Simulation summary

formula & space group & case & method & remark & maximum zone-center phonon frequency (no LO-TO splitting) [cm^-1] \\
\hline
rhombohedral Cd$_2$Zn$_3$SSe$_4$ & R3m & -3% biaxial strain in the (11-20) plane & Stillinger-Weber (force field) & without LO-TO splitting & 437 \\
tetragonal LaGa$_6$ & P4/mmm & - & hybrid DFT (HSE06) & without LO-TO splitting & 276 \\